DFT results

At the ωB97M-V/SMD//B3LYP-D4 level, the fourth transition state in the aqueous cleavage of the Ge-Ge bond of Ge(OH)2F-GeH3 (a cluster model of germanium) by HF2⁻ (3 further explicit waters, etchant at 1 mol/L, associative path; at this point: H transfer) shows a q$_{IAO}$(central Ge) of 1.87 e and a leaving-germanium IAO charge of -0.20 e.

According to ωB97M-V/SMD//B3LYP-D4, the fifth transition state in the aqueous cleavage of the Ge-Ge bond of Ge(OH)3-GeH3 (a cluster model of germanium) by water (helped by H3PO4) (3 further explicit waters, etchant at 1 mol/L, associative path; at this point: 2 H transfers) has a q$_{IAO}$(central Ge) of 1.80 e and a leaving-germanium IAO charge of -0.20 e.